DFT results

Q: What does r²SCAN give for Gd2W2O9 (space group P-1)?
A: The elastic constant C45 is -3.1 GPa, the elastic constant C46 is -4.9 GPa and the elastic constant C56 is -0.2 GPa.

Q: What does r²SCAN give for Ba3Ir2Zn (space group P2_1/c)?
A: The Ba 5p electron count per atom (filled states) is 6.0, the mean energy of the filled barium 5p states measured from the Fermi level is -13.83 eV, the Ir 5d electron count per atom (filled states) is 8.6, the mean energy of the filled iridium 5d states measured from the Fermi level is -2.02 eV, the Zn 3d electron count per atom (filled states) is 10 and the mean energy of the filled zinc 3d states measured from the Fermi level is -7.09 eV.